First-principles data

According to PBEsol ΔSCF on r²SCAN+rVV10 geometries, a surface O atom (bonded to 3 Hf, and to Hf of the adsorbate; 0.5 Å below the adsorbate-free surface's top heavy atom; one of 2 alike) beside the adsorbed product of the step Hf(NMe2)4 → Hf(NMe2)3* + NMe2* on clean m-HfO2(-111) (θ = 0.76 nm⁻²) (remark: its lab check passed, but had no case like this; the product may have lower forms) has an O 1s binding energy (referenced to the vacuum level of the adsorbate-free surface, calibrated to one measured line) of 535.64 eV and a XPS chemical shift of O 1s from the substrate component of -0.01 eV.
According to HSE06 ΔSCF on r²SCAN+rVV10 geometries, a surface O atom (bonded to Al, and to Mo of the adsorbate; 2.1 Å below the adsorbate-free surface's top heavy atom) beside intact adsorbed MoF6 on a-Al2O3 (7.2 OH/nm²) (θ = 0.90 nm⁻²) (remark: its lab check passed, but had no case like this; one small patch, and a learned potential made the glass; the surface is metastable, as it has a lower form; includes a rearrangement of the slab; at best metastable, as a reacted form is lower; a bond of the surface opens) has an O 1s binding energy (referenced to the vacuum level of the adsorbate-free surface, calibrated to one measured line) of 536.76 eV and a XPS chemical shift of O 1s from the substrate component of 0.77 eV.